DFT results

When Ga3PBi2 [I-4m2, tetragonal] is calculated with MACE-MPA-0 (machine-learned potential), the volume is 28.4 Å3/atom.
We ran PBEsol on zinc-blende MgTe and found that its hole conductivity effective mass (directional harmonic mean) is 0.403 m_e, its G_Hill is 11.67 GPa, its Hill Young's modulus E_H is 31.64 GPa, its C11 is 45.78 GPa, its C12 is 31.89 GPa and its C44 is 16.52 GPa.